Simulation summary

gas-phase conversion of Al(C2H5)3 to Al(CH3CH2O)(C2H5)2 via protonolysis by CH3CH2OH with release of C2H6 by CCSD(T)//ωB97X-D3(BJ) -> 298 K reaction enthalpy -155.7 kJ/mol
FSG (SiOF) with 7 at.% F (modeled as Si36F8O68), reaction Si-F + H2S → Si-SH + HF of one molecule with one Si-F bond, mean over 3 typical bonds by PBE0-D3(BJ) on r²SCAN+rVV10 geometries (remark: barely checked against measurements; the glass is a bond-switching model; probably about 0.2 eV too low, to judge by coupled cluster on molecules) -> reaction barrier measured from the free molecule and the empty glass 1.80 eV, barrier to reaction from the molecule's energetically most favourable state beside the bond 1.86 eV
amorphous ternary oxide containing indium and gallium in a mole ratio of 3 to 1, hydroxyl's O at interstitial H (charge +1) by LAK ΔSCF on r²SCAN geometries (remark: a learned potential made the glass; without the cell's charged background, about 0.2 eV higher per unit of positive charge; some sites aren't minima in HSE06; some sites include a lasting rearrangement of the glass) -> O 1s core-level shift (CLS) averaged over 33 sites and referenced to the mean O binding energy in the defect-free film 1.70 eV, lowest O 1s core-level shift among 33 sites, relative to the mean O 1s binding energy of the defect-free film 1.07 eV, highest O 1s core-level shift among 33 sites, relative to the mean O 1s binding energy of the defect-free film 2.96 eV, chemical shift of the O 1s binding energy with respect to its average in the defect-free film, averaged over the 9 O atoms bound to 2 In and 1 Ga 1.84 eV, mean shift in O 1s core-electron binding energy (ΔCEBE) across the 17 sites whose first coordination shell is 3 In, measured from the O average in the defect-free film 1.61 eV, chemical shift of the O 1s binding energy with respect to its average in the defect-free film, averaged over the 3 O atoms bound to 1 In and 1 Ga 1.79 eV
wurtzite AlN (P63mc), Y on Al's site next to interstitial N, charge +2, C1 symmetry, local vibrational mode: the only one, mainly a stretch of N-N by r2SCAN meta-GGA -> harmonic ¹⁴N → ¹⁵N isotope shift for the defect N atom -31.0 cm^-1, ¹⁴N → ¹⁵N isotope shift of the harmonic frequency for an N atom 1.20 Å from the defect N atom -27.6 cm^-1